Within PBEsol+U, LTT NiLa<sub>2</sub>O<sub>4</sub> is found to have a frequency of the strongest IR mode of 237 cm-1, an IR intensity of the most intense mode of 1757 km/mol, an infrared intensity sum of 5863 km/mol and a highest polar LO phonon frequency of 663 cm-1.
C8H8Cl2CoN4 in I4122 was studied in r²SCAN+rVV10 and HSE06, where its frequency of the strongest IR mode equals 1421 cm-1, its IR intensity of the most intense mode equals 460 km/mol, its infrared intensity sum equals 1947 km/mol and its highest polar LO phonon frequency equals 3224 cm-1.